crystal, space group, case, theory, remark, substitution energy [eV]
La2Pt4Ga3Al, P-4m2, "Ca substituting for La, 1 in 8", MACE-MPA-0 (machine-learned potential), -, 0.61
scheelite-type BaWO4, I41/a, "Re substituting for W, 1 in 4", mBEEF, doubtful: it includes the strain energy of another functional's geometry, 3.67
TaMoN, P4/nmm, "sodium replacing molybdenum, 1 in 8", DFT (r2SCAN), -, 3.95
La3ScO6, Cmc2_1, "nitrogen replacing oxygen (site 1 of 4), 1 in 24", MACE-MPA-0 (machine-learned potential), -, 4.97